{"compound": "B2 NiMn", "space_group": "Pm-3m", "system": "+4.5% uniaxial strain along [111]", "method": "MEAM (force field)", "energy relative to the unstrained cell [meV/atom]": 15.06, "uniaxial stress, positive in tension [GPa]": 8.840}
{"compound": "In2GaP3", "space_group": "I-4m2", "system": "(001) in-plane biaxial strain of -0.75%", "method": "mBEEF", "energy relative to the unstrained cell [meV/atom]": 0.834, "mean in-plane stress, positive in tension [GPa]": -0.902}
{"compound": "RbCrF6", "space_group": "R-3", "system": "(0001) in-plane biaxial strain of -2.4%", "method": "MACE-MPA-0 (machine-learned potential)", "remark": "doubtful", "energy relative to the unstrained cell [meV/atom]": 3.546, "mean in-plane stress, positive in tension [GPa]": -1.271}
{"compound": "zinc-blende HgTe", "system": "[110] axis strained uniaxially by -0.5%", "method": "TM", "energy relative to the unstrained cell [meV/atom]": 0.062, "uniaxial stress, positive in tension [GPa]": -0.129}
{"compound": "orthorhombic perovskite SrZrO3", "space_group": "Pnma", "system": "[010]–[100] shear strain: +6.75%", "method": "r²SCAN", "energy relative to the unstrained cell [meV/atom]": 18.51, "shear stress [GPa]": 6.298}
{"compound": "ErAuCu4", "space_group": "F-43m", "system": "(001) in-plane biaxial strain of -1.2%", "method": "CHGNet 0.3.0 (machine-learned potential)", "energy relative to the unstrained cell [meV/atom]": 1.383, "mean in-plane stress, positive in tension [GPa]": -1.290}
{"compound": "Sc3BiSeTe5", "space_group": "Cm", "system": "(100) biaxial strain, ε∥ = +2%, ε⊥ = 0", "method": "rVV10", "energy relative to the unstrained cell [meV/atom]": 6.818, "mean in-plane stress, positive in tension [GPa]": 1.681}
{"compound": "BaCaMgTe3", "space_group": "Cmcm", "system": "+3% biaxial strain in the (100) plane", "method": "PET-OMat-S (machine-learned potential)", "energy relative to the unstrained cell [meV/atom]": 6.873, "mean in-plane stress, positive in tension [GPa]": 0.968}